Pb3STeSe (space group Cmcm) was studied in DD-r²SCANH+SOC (remark: doubtful: the gap is so narrow that the bands may be crossed or inverted), where its calculated E$_{gap}$ equals 0.10 eV.
Within r2SCAN meta-GGA, CaLa$_2$SnO$_6$ (space group R3, No. 146) is found to have a mean atomic volume of 14.5 Å³ per atom.